Calculated properties

According to r²SCAN+SOC, GaCaBa (#2) has a calculated energy band gap of 0.00 eV.